Simulation summary

At the HSE06 on r²SCAN+rVV10 geometries level, 2H-MoS2 (P63/mmc) with Cl on 2.08% of the S sites (7.7×10²⁰ cm⁻³) (bulk layered crystal, periodic array of neutral dopants, at the undoped r2SCAN+rVV10 lattice, site symmetry m, no spin-orbit coupling) (remark: not checked against measurements; another form is close in energy, and other methods may prefer it; other states lie between the host-like edges) shows a calculated doped-minus-undoped band gap difference using the host-like band edges of -0.013 eV and a calculated minimum filled-to-empty band gap E<sub>gap</sub> of the doped material across the Brillouin-zone sampling points of 0.832 eV.
According to binary-encounter-Bethe (BEB) theory on G0W0 levels//ωB97X-D3(BJ), gaseous AlH2(NEtMe2) (name: (ethyldimethylamine)dihydridoaluminium) (remark: not checked against measurements) has an electron energy at which the ionization cross section peaks of 66 eV.
At the r²SCAN on r²SCAN+rVV10 geometries level, an F atom (in F5Mo; bonded to Mo, and to In of the surface; F-Mo 1.95 Å, F-surface In 2.23 Å) of reacted MoF6 (split into F5MoO (with O from the slab, on In) and F (on In)) on fluorinated (111)-oriented bixbyite In<sub>2</sub>O<sub>3</sub> surface with 3.4 μ-F per nm² (surface concentration Γ = 0.56 nm⁻²) (remark: other products may be lower) shows a net Bader charge of the fluorine atom in the ground state of -0.68 e, a F Bader charge (core-hole state, incl. hole charge) of 0.00 e and a Bader electron gain ΔN of the adsorbate in response to core ionization (overestimates the transferred charge) of 0.23.
According to r²SCAN ΔSCF on r²SCAN+rVV10 geometries, a Ti atom (in Br2HOTi; bonded to O and 2 Br, and to 2 O of the surface) of the adsorbed product of the step O-TiBr3* + H2O → O-TiBr2(OH)* + HBr (earlier: TiBr4 binds at O-H and loses Br as HBr) on hydroxylated anatase TiO<sub>2</sub>(001) surface (4.7 terminal OH/nm²) (surface concentration Γ = 0.78 nm⁻²) (remark: not checked against measurements; the real surface's full reconstruction is left out; the product may have lower forms; less sure for a transition metal in a compound) has a Ti 2p3/2 XPS peak shift in binding energy, referenced to Ti with 4 bonded Br neighbours in TiBr<sub>4</sub> vapour of -1.26 eV, a Ti 2p3/2 initial-state shift vs. Ti bound to 4 Br in TiBr<sub>4</sub>(g) of -0.38 eV and a final-state effect on the Ti 2p3/2 core-electron binding energy shift from Ti bonded to 4 Br in gaseous TiBr<sub>4</sub> of -0.88 eV.
According to PBEsol, S migration by the interstitial mechanism in hexagonal La2O3 (P-3m1) (path: the lowest for long-range travel within one plane, charge +2) (remark: not checked against measurements) has a migration energy ΔE<sub>m</sub> of 1.25 eV.
According to TASK, a regular N atom (as a self-trapping site) near the interface of SiO2 on Si3N4 (3.1 Å from interface 1 in a-Si<sub>3</sub>N<sub>4</sub>, coordinated by 3 Si) (remark: one site in one model; the same calculation in HSE06 missed its lab check) has a trap energy E<sub>T</sub> − E<sub>V</sub> for the 0/-1 transition, with respect to the a-Si<sub>3</sub>N<sub>4</sub> valence band of 2.92 eV.
According to HSE06, a vacant oxygen site near the boundary between amorphous SiO<sub>2</sub> and the (-201) face of β-phase Ga<sub>2</sub>O<sub>3</sub> (5.7 Å from interface 1 in a-SiO<sub>2</sub>, coordinated by 2 Si) (remark: one site in one model; a metastable level; not converged with the cell's size; this method missed its lab check) has an ε(+2/+1) − E<sub>VBM</sub>(β-Ga<sub>2</sub>O<sub>3</sub>) of 2.78 eV, a transition level below conduction band of β-Ga2O3 (+2/+1) of 1.42 eV, a trap energy E<sub>T</sub> − E<sub>V</sub> for the +2/+1 transition, with respect to the a-SiO<sub>2</sub> valence band of 3.47 eV and an E<sub>C</sub> − E<sub>t</sub> (+2/+1, a-SiO<sub>2</sub>) of 4.01 eV.
At the binary-encounter-Bethe (BEB) theory on G0W0 levels//ωB97X-D3(BJ) level, gaseous B(SH) (name: (sulfanyl)boron) (remark: not checked against measurements) shows a total ionisation cross section σ<sub>ion</sub> for 10 eV electrons of 0.113 Å², a total ionisation cross section σ<sub>ion</sub> for 12 eV electrons of 0.541 Å², a total ionisation cross section σ<sub>ion</sub> for 15 eV electrons of 1.42 Å², a total ionisation cross section σ<sub>ion</sub> for 20 eV electrons of 2.97 Å², a total ionisation cross section σ<sub>ion</sub> for 30 eV electrons of 4.89 Å² and a total ionisation cross section σ<sub>ion</sub> for 50 eV electrons of 6.14 Å².
According to HSE06 ΔSCF on r²SCAN+rVV10 geometries, a C atom (in a molecule with no bond to the surface; bonded to H and 2 C; one of 3 alike) of intact adsorbed pyridine on (101) face of alpha-cristobalite SiO<sub>2</sub> carrying 4.9 hydroxyls per square nanometre as single silanols (surface concentration Γ = 0.61 nm⁻²) (remark: not checked against measurements) has a C 1s core-level shift relative to C bonded to H and 2 C in gas-phase pyridine, averaged over 3 such atoms of -0.03 eV.
At the LAK on r²SCAN geometries level, a Ga atom (bonded to 4 O; 3.00 Å from the defect) at interstitial H (charge +1; as a hydroxyl; nearest metals Zn at 2.4 Å, Zn at 2.4 Å, In at 2.7 Å, In at 2.9 Å and Ga at 3.0 Å) in amorphous 3:1:1 indium-gallium-zinc oxide (remark: such values missed their lab check; a learned potential made the glass) shows a ⁷¹Ga quadrupolar coupling constant C_Q of 21.6 MHz.
At the RPBE on r²SCAN geometries level, Mn migration by the interstitial mechanism in IrSi (Pnma) (axes b < a < c) (remark: not checked against measurements) shows an E<sub>m</sub> along [010] of 1.62 eV, a migration energy in the (100) plane of 1.62 eV, a migration energy for three-dimensional diffusion of 1.81 eV and a solution energy at the highest saddle point, relative to bulk Mn of 3.00 eV.
At the PBEsol on HSE06 geometries level, a complex of a B-for-Si substitution and a vanadium-for-Si substitution in 4H-silicon carbide (4H polytype, charge -1, spin 1/2, on the hexagonal site of Si and the quasi-cubic site of Si, about C1 symmetry, nucleus: V with 4 C at 1.95 to 2.02 Å, part of the defect and with the most spin) (remark: transition-metal guests' couplings missed their lab check; the orbital term is left out, and may be large) shows an A<sub>iso</sub>(⁵¹V) of -57.2 MHz and a dipolar ⁵¹V hyperfine coupling T (A∥ = a<sub>iso</sub> + 2T) of -68.5 MHz.
According to r2SCAN, an In atom (bonded to 6 O; 3.80 Å from the defect) at interstitial H (charge -1; as a hydroxyl; nearest metals Zn at 2.4 Å, Zn at 2.4 Å, Zn at 2.5 Å, In at 2.5 Å and In at 3.1 Å) in amorphous In-Zn oxide (In:Zn = 5:1) (remark: such values missed their lab check, which had only other elements; a learned potential made the glass; metals trap two of the electrons, and in HSE06 such forms are almost never as stable as charge +1; includes a lasting rearrangement of the glass) has a ¹¹⁵In quadrupolar coupling constant C_Q of -132 MHz and an asymmetry parameter of the nuclear quadrupole interaction of 0.50.
At the DD-PBE0 level, hydrogen interstitial defect in amorphous In-Al-Zn oxide of metal composition In:Al:Zn = 3:1:2 (remark: a learned potential made the glass; leaves out levels buried in the valence band) shows a σ(occupied KS H level) over sites, q = -1 of 0.20 eV.
At the DD-RSH-CAM level, Sn on P's site in InAlP2 (P-4m2) shows a d<sub>min</sub>(Sn–Al), q = +2 of 2.63 angstrom, an off-centre displacement of the Sn atom at charge +2 of 0.31 angstrom, a d<sub>min</sub>(Sn–Al), q = +1 of 2.60 angstrom, an off-centre displacement of the Sn atom at charge +1 of 0.26 angstrom, a d<sub>min</sub>(Sn–Al), q = 0 of 2.58 angstrom and an off-centre displacement of the Sn atom at charge 0 of 0.13 angstrom.
At the rev-vdW-DF2 level, a single Rh atom adsorbed on Rh(211) with 15.0 preadsorbed O atoms per nm² (1.07 nm² surface supercell) (remark: the surface itself rearranges; the layer rearranges into a higher form than its reference, and a lower one may exist; the search may have missed a lower arrangement of the layer) shows a shortest bond between an Rh atom of the adsorbate and an Rh atom of the surface of 2.51 angstrom.